First-principles data

- aluminium nitride (AlN), Sc(Al)–Nᵢ complex, charge -3, atom: N with 5 Al at 1.91 to 2.03 Å, 1 Sc at 2.12 Å and 3 N at 2.28 to 2.33 Å, part of the defect: PBEsol ΔSCF on r2SCAN geometries (remark: such values missed their lab check) core-level N 1s binding-energy shift (relative to the perfect crystal) -3.64 eV
- dehydrated a-SiO₂ (strained, exposed Si sites, 1.4 free OH nm⁻²), N atom (in C8H24N4Ta; bonded to 2 C and Ta; accepting an H bond from O; one of 4 alike) of reacted Ta(NMe2)5 (split into C8H24N4Ta (on O) and C2H6N (on Si)), coverage 0.69 per nm²: HSE06 ΔSCF on r2SCAN+rVV10 geometries (remark: not checked against measurements; one small patch, and a learned potential made the glass; the surface is metastable, as it has a lower form; other products may be lower) core-level N 1s binding-energy shift (relative to N bonded to 2 C and Ta in gaseous Ta(NMe2)5, a mean over 5 such atoms) 0.60 eV